Formula  Space group  Theory  Colour CIELAB (L*)  Colour CIELAB (a*)  Colour CIELAB (b*)  Colour CIELAB (C*)
Y2MgIr4Si3  P-4m2  r2SCAN meta-GGA  75  3  -4  5
Y5Sc4Ir4  I4/m  r2SCAN meta-GGA  73  5  -3  6